Simulation summary

Task: estimate the r2SCAN meta-GGA result for the (011) facet of La3Mn4Sn4 (Immm).
Answer: surface energy 0.90 J/m²